First-principles data

Sr2AgGa3Ge4 (P-4m2) by r2SCAN → formation energy -0.35 eV/atom
Sc5Pd3 (P63/mcm) by r2SCAN → formation energy -0.69 eV/atom
C18H4Cl4N4S4 (P-1) by r²SCAN+rVV10 → formation energy 0.09 eV/atom
SrIn2Al2 (I4/mmm) by r2SCAN → formation energy -0.30 eV/atom
PaFe3B (Pm-3m) by r2SCAN → formation energy -0.09 eV/atom
NaTl2AlF6 (R-3m) by r2SCAN → formation energy -2.97 eV/atom
Mg5Ni4Cu (P4/mmm) by r2SCAN → formation energy -0.08 eV/atom
SrCa2Pd2 (C2/c) by r2SCAN → formation energy -0.52 eV/atom
Rb2Pa2S5 (Cmce) by r²SCAN+rVV10 → formation energy -1.84 eV/atom
UNp2TaN4 (P2/m) by r2SCAN → formation energy -1.50 eV/atom
EuRu(PO4)2 (C2/m) by r2SCAN → formation energy -2.37 eV/atom
FrAgCl2 (Cmcm) by r²SCAN+rVV10 → formation energy -1.49 eV/atom